Calculated properties

DFT-r2SCAN run on MgRuSn2 in P42/mnm finished: energy of formation = -0.21 eV per atom
DFT-r2SCAN run on HoB6 in Pm-3m, (111) surface finished: work function = 4.23 eV [experimental value: HoB6 (Pm-3m): work function 3.42 eV (thermionic)]
a fit to the RPA's screening (on r2SCAN's bands) run on tetragonal Cu₂MgGeTe₄ in I-42m finished: inverse range of the screening = 1.15 Å⁻¹
r2SCAN with independent particles and HSEsol's gap, where absorption reaches 1 per μm run on orthorhombic MgHgSe₂ in Pmn2₁, gap: own, wavelength: 589, thickness: 500 (remark: by direct transitions alone, 0.14 eV above the indirect gap) finished: photon energy at which absorption reaches 1 per μm = 1.41 eV
DFT-HSE06 run on cubic MgCr₂Se₄ in Fd-3m finished: birefringence at 193 nm on HSE06's bands = 0.000, refractive index at 193 nm on HSE06's bands = 2.01
an optimally tuned hybrid (PBE-based, with a spin-orbit correction) run on tetragonal Zn₄O₃S in I-42m finished: calculated excess of the least direct gap over the band gap, by the optimally tuned hybrid = 0.00 eV
Boltzmann equation in r2SCAN, with Ge's mass set to 28.1 run on orthorhombic Cu₂GeTe₂Se in Cmc2₁, temperature: 300, mass of: Ge, mass: 28.1 finished: mean width of the phonons, as a share of their frequency, at 300 K by the Boltzmann equation in r2SCAN, with one element's mass changed = 1.67 %, share of the lattice thermal conductivity that is tunnelling between modes at 300 K by the Boltzmann equation in r2SCAN, with one element's mass changed = 2.05 %, share of the heat-carrying phonons' scattering that is by four-phonon collisions at 300 K by the Boltzmann equation in r2SCAN, with one element's mass changed = 13.0 %, free path beyond which half of the heat is carried at 300 K by the Boltzmann equation in r2SCAN, with one element's mass changed = 78.9 nm
r2SCAN+rVV10 run on orthorhombic Ba₂ThSe₄ in Pbam finished: volume = 33.9 Å³ per atom